Simulation summary

Task: estimate the r2SCAN+rVV10 result for neutral V<sub>Ge</sub> (next to 2 S and 1 Te) in a sheet of Ge<sub>4</sub>S<sub>2</sub>SeTe (32-atom supercell).
Answer: vacuum work function 4.77 eV

Q: What does PBEsol give for a Sn_Sb center (4-fold site) in rhombohedral Ni2AuAlSb2 (space group #160) (1 in 8)?
A: The D(E) averaged from about 0.4 eV below to about 0.4 eV above E<sub>F</sub> is 0.410 states/eV per atom.

Q: What does HSE06@PBE give for the (100) surface of t-zirconia (slab thickness = 3.6 Å)?
A: The IP is 7.30 eV.

Task: estimate the rev-vdW-DF2 result for the (11-20) surface of ordered InP<sub>0.4</sub>As<sub>0.6</sub> (space group R3m, No. 160) (slab thickness = 6.5 Å) (remark: doubtful: it includes the strain energy of another functional's geometry).
Answer: surface energy σ 0.66 J/m²